Formula & System & Theory & Remark & Result \\
\hline
amorphous Ga-Zn oxide (Ga:Zn = 1:1) & O atom (neighbours Ga at 1.83 Å (which has 4 O), Zn at 1.89 Å (4 O), Zn at 1.90 Å (4 O)), defect-free, quenched sample 3, 1 eV broadening, energy scale calibrated to ZnO's measured peak & r²SCAN with a full core hole & not checked against measurements; a learned potential made the glass & O K-edge absorption intensity at the top of peak 1 of 2 (as a cross section) 1.13 Mb; absolute height of the 2nd of 2 peaks in the oxygen K-edge absorption spectrum 0.48 Mb \\
amorphous 2:1:2 indium-gallium-zinc oxide & O atom (neighbours Ga at 1.87 Å (which has 4 O), Zn at 2.04 Å (4 O), In at 2.14 Å (5 O), In at 2.38 Å (6 O)), defect-free quenched configuration #5, spectral broadening 1 eV, measured ZnO peak used as the energy calibration standard & r²SCAN with a full core hole & not checked against measurements; a learned potential made the glass & σ$_{peak}$ of the O K-edge absorption (single peak) 1.40 Mb \\